Calculated properties

compound & space group & functional & enthalpy of formation [eV/atom] \\
\hline
trigonal N$_{5}$Tb$_{4}$Zr$_{2}$ & P3m1 & r2SCAN & -1.76 \\
orthorhombic B$_{3}$Nb$_{2}$ & Cmcm & r2SCAN & -0.82 \\
Rb2KVSe3S & Pnma & r2SCAN+rVV10 & -1.30 \\
hexagonal Ba$_{4}$CsLi$_{3}$Sb$_{3}$ & P$\bar{6}$m2 & r2SCAN+rVV10 & -0.90 \\
tetragonal Ba$_{2}$Cr$_{4}$KP$_{4}$ & I4mm & r2SCAN+rVV10 & -0.72 \\
rhombohedral AlBe$_{4}$CuO$_{6}$ & R$\bar{3}$m & r2SCAN+U & -2.82 \\
Cs2SrF4 & I4/mmm & r2SCAN & -3.43 \\
Cu7RuV8O32 & C2/m & r2SCAN & -1.68 \\